[DD-RSH-CAM] C4H8I4Sn [P-42_1c], at a pressure of 1.5 GPa: calculated smallest direct gap = 5.312 eV
[HSE06 hybrid DFT] copper aluminum diselenide [Pmn2_1] (remark: doubtful): calculated band gap = 0.9 eV [experiment: CuAlSe2 (chalcopyrite, I-42d): band gap 2.71 eV]
[B1WC] ordered GeSe0.25Te0.75 [Pm], at a pressure of 2 GPa (remark: doubtful: the step to a band edge, which was taken from another method's bands, may not hold here): calculated band gap = 0.8 eV
[mBEEF] manganese cobalt germanide Mn2CoGe [F-43m] (remark: doubtful: the run may have ended in a false, metastable or unconverged electronic or spin state): density of states within about 0.2 eV of the Fermi level = 0.437 states/eV per atom, mean Fermi velocity = 4.250 10⁵ m/s, spin polarisation near the Fermi level = -13.59 %, largest spin moment on one atom = 3.801 μB
[DFT (PBEsol)] sodium niobium selenide NaNbSe2 [P-6m2]: hole mass (harmonic mean over directions) = 0.749 m_e
[DFT (PBEsol)] potassium gold hafnium telluride K2Au2HfTe4 [C222]: calculated band gap = 0.6 eV
[MACE-MPA-0 (machine-learned potential)] NaB6C [Amm2], +3% (001) biaxial strain: energy relative to the unstrained cell = 17.96 meV/atom, mean in-plane stress, positive in tension = 11.48 GPa
[AM05] intermetallic MgLa2CoAu [P4/mmm]: density of states within about 0.2 eV of the Fermi level = 0.610 states/eV per atom
[DFT (PBEsol)] InGaAlSb3 [Cm] (remark: doubtful: the gap is so narrow that the bands may be inverted): mean electron mass = 0.02 electron masses
[DFT (PBEsol)] Mo4HfSiN2 [P-6m2]: density of states within about 0.2 eV of the Fermi level = 0.761 states/eV per atom, shear modulus (Hill average) = 32.29 GPa, Young's modulus (Hill average) = 92.27 GPa, elastic constant C11 = 242.6 GPa, elastic constant C12 = 193.7 GPa, elastic constant C13 = 184.2 GPa
[r2SCAN meta-GGA] intermetallic Pt8Li [I4/mmm]: elastic constant C33 = 329.3 GPa, elastic constant C44 = 114.6 GPa, Poisson's ratio (Hill average) = 0.329, longitudinal speed of sound in a polycrystal = 4.334 km/s, transverse speed of sound in a polycrystal = 2.187 km/s, elastic Debye temperature = 297.2 K
[rev-vdW-DF2] Ti4SnS6Se4 [P3m1], at a pressure of 0.5 GPa: volume = 21 Å³ per atom